We ran HSE on Au1 Cu4 Er1 [F-43m] (biaxially strained by -1.2% in the (001) plane) and found that its density of states N(E) averaged over approximately E_F ± 0.2 eV is 0.401 states/eV per atom, its spin polarisation of the electronic states near the Fermi level is -17.30 % and its maximum spin magnetic moment on a single atom is 3.066 μ_B.

We ran LDA on Nb2W2CN3 [Pm] (remark: doubtful: it includes the strain energy of another functional's geometry) and found that its heat of formation is -0.97 eV atom⁻¹.

When B1 Pt2 [Fm-3m] is calculated with RPA@r²SCAN, the heat of formation is -0.15 eV atom⁻¹.

When In4AlN5 [I-4m2] is calculated with LAK, the m_h* (harmonic average over directions) is 0.256 mₑ.

When Mg1 Pb5 S1 Se5 [P2/m] (biaxially strained by +3% in the (001) plane) is calculated with PET-OMat-S (machine-learned potential), the cell volume per atom is 28.8 Å³ per atom.

We ran PET-MAD-S 1.6 (machine-learned potential) on Al2 Ga1 P2 Sb1 [Cm] and found that its heat of formation is -0.47 eV atom⁻¹.

When Hg1 I1 Li1 Se1 [R3m] is calculated with GGA-PBEsol, the heat of formation is -0.75 eV atom⁻¹.

When Hf2 N2 Te1 [Immm] is calculated with r²SCAN, the cell volume per atom is 19.0 Å³ per atom.